Simulation summary

| crystal | system | theory | remark | result |
|---|---|---|---|---|
| a-HfO2 with 6.7 F/nm² | reaction Hf(CO)* + 4 F* → Hf vacancy + HfF4(CO)(g) at a top Hf atom (originally bonded to 5 F and 1 O), 1.19 nm² supercell | r2SCAN+rVV10 | not checked against measurements; a state may be metastable; one patch of a glass that a learned potential made; the surface is metastable, as it has a lower form | desorption energy of the etch product 4.37 eV |
| gaseous MoO2Cl2(OMe2) | name: dichloro(dimethyl ether)dioxomolybdenum | ωB97X-D3(BJ) | - | Hirshfeld charge on the Mo atom 0.86 e; Hirshfeld charge on each lone O on the central Mo -0.30 e; Hirshfeld charge on each Cl atom -0.19 e; Hirshfeld charge on the dimethyl ether ligand 0.13 e |
| polar o-Hf0.5Zr0.5O2 co-doped on the cation sublattice with Gd (6.25%) and Ta (6.25%) | zero stress, single Hf14Zr14Gd2Ta2O64 SQS cell, homogeneous polarization switching with polar and spacer layers interchanged | HSE06 on r2SCAN+rVV10 geometries | another path to the same state is lower; 4f levels left out | theoretical band gap (at the transition state) 5.79 eV |
| overlayer of Al2O3 on (001)-oriented In0.5Ga0.5As terminated by cations | O atom (bonded to 3 Al at 1.78 to 1.83 Å; 2.5 Å from the defect's centre; 2.5 Å into the amorphous Al2O3 from the interface) at an O vacancy (charge 0; 3.3 Å into the amorphous Al2O3 from the interface) in a stack | DFT-HSE06 | one small model of the interface; the alloy is an ordered stand-in | intrinsic-atomic-orbital (IAO) charge of O (ground state) -0.90 e |